The point defect As_Se (next to 3 Ti) in TiPtSe₄ in P-3m1, No. 164 (doped with 25% arsenic) was studied in MS2, where its density of states within about 0.4 eV of the Fermi level equals 0.339 states/eV per atom.